Crystal  Case  Method  Remark  Ground-state partial charge on Hf from Bader analysis [e]
fluorinated (-111) surface of monoclinic HfO<sub>2</sub> with 18.3 F atoms per nm²  surface Hf atom (bonded to 5 F and 2 O, and to Cl of the adsorbate; 1.0 Å below the adsorbate-free surface's top heavy atom) beside intact adsorbed TaCl5, coverage 0.76 per nm²  r²SCAN on r²SCAN+rVV10 geometries  the surface is metastable, as it has a lower form; partly dissociated, with a bond stretched by over 18%; a bond of the surface opens  2.76